Simulation summary

α-NbPd₃, (110) in-plane biaxial strain of -1.5%
functional: r2SCAN
lattice constant a: 3.902 Å
lattice constant c: 7.908 Å
density: 11.37 g/cm³
mean distance to the nearest neighbour: 2.720 Å
shortest distance from Nb to its first shell of neighbours: 2.720 Å
longest distance from Nb to its first shell of neighbours: 2.798 Å
experimental value: unstrained NbPd3 (D022, I4/mmm): a = 3.895, c = 7.913 Å

Sn₂S₃Se in C2/m, #12, (001) in-plane biaxial strain of +1%
functional: r2SCAN+D3(BJ)
lattice constant a: 16.30 Å
lattice constant b: 3.741 Å
lattice constant c: 12.45 Å
density: 4.666 g/cm³
mean distance to the nearest neighbour: 2.583 Å
shortest distance from Sn to its first shell of neighbours: 2.545 Å

MnNi₂Al₃ in P4/mmm, #123
functional: r2SCAN
lattice constant a: 2.815 Å
lattice constant c: 9.407 Å
density: 5.642 g/cm³
mean distance to the nearest neighbour: 2.505 Å

MnCo2Zn3 in Cmmm, -0.5% biaxial strain in the (001) plane
functional: PBEsol
lattice constant a: 3.599 Å
lattice constant b: 10.79 Å
lattice constant c: 3.693 Å
density: 8.543 g/cm³
mean distance to the nearest neighbour: 2.534 Å
shortest distance from Co to its first shell of neighbours: 2.543 Å